{"formula": "RbAcPdO3", "sg": "C2/m", "xc": "r²SCAN", "volume per atom [A^3/atom]": 17.8}
{"formula": "trigonal Cl6 In1 Mg1 Np1", "sg": "P-31c", "xc": "r²SCAN+U", "volume per atom [A^3/atom]": 31.2}